Simulation summary

RPA+ on r²SCAN's orbitals run on monoclinic ZrO2, Pd hopping between interstitial positions, 2+ charge state (remark: this method missed its lab check) finished: E_m in the (1 0 0) plane = 3.62 eV
HSE06 run on AgOF (space group P-1), (11-1) surface, ending in AgOF over AgOF, from the bulk band edges finished: ionization potential = 6.21 eV
r²SCAN+U run on α-NiMoO4 (space group C2/m), (110) surface, ending in 2 O over NiO finished: occupied surface-state level above the bulk VBM = 0.25 eV, directionally averaged tensile surface stress = 3.2 N/m
r²SCAN with HSE06 band edges run on monoclinic lanthanum copper selenide (LaCuSe2) (space group P2_1/c, monoclinic), La_Cu center finished: no-phonon line energy for hole trapping by the defect in charge state +1 = 1.33 eV, Franck–Condon relaxation energy on hole trapping by the +1 charge state = 0.30 eV, mean phonon energy of the q → q + 1 hole-capture transition with q = +1 = 16 meV, lower limit of the Huang-Rhys parameter for hole capture at q = +1 = 18.7, classical barrier ΔE_b for non-radiative hole capture in the +1 charge state = 0.91 eV, PL peak position for radiative hole capture by the +1 charge state = 1.04 eV
HSE06 run on beta-Si3N4, Si_N–O_N (remark: some electrons of O_N–Si_N(-4) may be the host's own; O_N–Si_N(-4) may not be converged) finished: total spin moment for q = -4 = 0 μ_B
r2SCAN run on hexagonal uranium chromium phosphide (UCr6P4) (space group P-6m2, hexagonal) finished: magnetic moment = 0.00 μ_B/atom
r²SCAN+rVV10 run on stannite Ag2CdSnSe4 (102), Ag2CdSnSe4-terminated, with Ag2CdSnSe4 beneath, from the bulk band edges finished: EA = 5.46 eV
r2SCAN run on tetragonal intermetallic Mn4Co5Ga (101) (space group P4/mmm, tetragonal), MnCo-terminated, with MnCo and CoGa beneath finished: on-site magnetic moment μ of the outermost Mn atoms = 3.84 μ_B, on-site magnetic moment μ of the outermost Co atoms = 2.05 μ_B
r²SCAN+rVV10 run on orthorhombic Ba3Sb2O (010) (space group Pbam, orthorhombic), Ba-terminated, with O beneath, from the bulk band edges finished: EA = 1.19 eV
r²SCAN+rVV10 with HSE06 band edges run on rhombohedral indium telluride (InTe) (space group R3m, rhombohedral), I_Te center, site at 0 0 0.49, multiplicity 3, Wyckoff letter a finished: (+/−) transition level above the valence band = 0.68 eV, (+/−) transition level below the conduction band = 0.34 eV
HSE06 run on Cu2SiSe3 (space group Cc), (010) surface, ending in CuSiSe2 over CuSe, from the bulk band edges finished: ionization potential = 5.54 eV
r²SCAN with HSE06 band edges run on monoclinic RuPS (space group P2_1/c, monoclinic), As_S center, under the most favorable growth conditions for the defect finished: E_f(q = +1, E_F = E_VBM) = 0.49 eV, E_f(q = -1, E_F = E_VBM) = 1.40 eV
r2SCAN run on monoclinic copper magnesium oxide (CuMg9O10) (space group C2/m, monoclinic), (30-1) surface plane, CuMg9O10-terminated, with CuMg9O10 beneath, from the bulk band edges finished: EA = 3.07 eV
HSE06 run on pyrite-type MgSe2, Cl_Se center (remark: further charges may be stable) finished: (0/−) acceptor level above the valence band = 1.18 eV, (0/−) acceptor level below the conduction band = 1.46 eV
r2SCAN run on monoclinic Y2OS2 (001) (space group P2_1/c, monoclinic), S-terminated, with S and O beneath, from the bulk band edges finished: ionization potential = 6.38 eV
r²SCAN+rVV10 run on orthorhombic LaSeCl (100) (space group Pnma, orthorhombic), Se-terminated, with Cl beneath finished: E_surf = 0.67 J/m2
r²SCAN+U run on triclinic iron oxide (Fe11O12) (space group P-1, triclinic) finished: average volume per atom = 10.3 Å³/atom
HSE06 run on tetragonal barium lanthanum zinc sulfide (BaLa2ZnS5) (space group I4/mcm, tetragonal), Y_Ba center finished: (+/0) donor level above the valence band = 2.32 eV, (+/0) donor level below the conduction band = 0.02 eV
r2SCAN run on monoclinic Sr5Si2N6 (110) (space group C2/c, monoclinic), N-terminated, with Sr beneath finished: unoccupied surface-state position below the conduction band edge = 0.95 eV, directionally averaged tensile surface stress = -0.3 N/m
r²SCAN+rVV10 with HSE06 band edges run on skippenite (Bi2TeSe2) (space group R-3m), Te vacancy finished: emission FWHM at 300 K for hole capture in charge state 0 = 0.30 eV
HSE06 run on SrZrF6 (space group Cmme), (110) surface, ending in F over F and F, from the bulk band edges finished: EA = 1.75 eV
r²SCAN with HSE06 band edges run on monoclinic yttrium gallium oxide (Y4Ga2O9) (space group P2_1/c, monoclinic), Cr_Ga center, 4e site at (0.45, 0.17, 0.12), most favorable growth conditions for the defect finished: E_f(q = -3, E_F = E_VBM) = 14.96 eV
HSE06 run on α-Al2O3 (space group R-3c, rhombohedral), Ti_Al–F_O finished: metastable (0/−) acceptor level above the valence band = 7.75 eV, metastable (0/−) acceptor level below the conduction band = 0.36 eV, metastable (−/2−) double acceptor level above the valence band = 7.30 eV, metastable (−/2−) double acceptor level below the conduction band = 0.81 eV
r2SCAN run on tetragonal zirconium titanium indium nitride (Zr2TiInN) (space group P4/mmm, tetragonal), (001) surface plane, TiIn-terminated, with Zr2N beneath finished: electron work function = 3.76 eV